Compound & Case & Theory & Local spin population from Voronoi analysis [electrons] & s contribution to the site's PAW-sphere spin magnetisation [electrons] & p-projected spin magnetization within the atom's PAW sphere [electrons] & Integrated d spin density inside the atomic PAW sphere [electrons] \\
\hline
diamond cubic silicon & aluminum–sulfur complex (Al_Si–S_Si), charge 0, spin 1/2, about Cs symmetry, nucleus: Si with 1 S at 2.30 Å and 3 Si at 2.34 to 2.38 Å, 4.16 Å from the atom with the most spin, mean of 2 alike & HSE & 0.041 & 0.001 & 0.011 & 0.001 \\